W₃Mo [R3̄m], biaxially strained by +3.6% in the (112̄0) plane, cell otherwise fixed / EAM (force field) / energy relative to the unstrained cell: 79.88 meV/atom / mean in-plane stress, positive in tension: 20.61 GPa
Pb4SnSe5 [I4/mmm], +1.2% biaxial strain in the (001) plane / GFN1-xTB (tight binding) / energy relative to the unstrained cell: 6.706 meV/atom / mean in-plane stress, positive in tension: 3.403 GPa
SnGeSSe [Pm], +2.25% shear strain between [010] and [100] / rev-vdW-DF2 / energy relative to the unstrained cell: 1.498 meV/atom / shear stress: 0.885 GPa
B20 CoSi [P2₁3], +3.6% equibiaxial strain in (001) / GFN1-xTB (tight binding) / energy relative to the unstrained cell: 27.66 meV/atom / mean in-plane stress, positive in tension: 9.845 GPa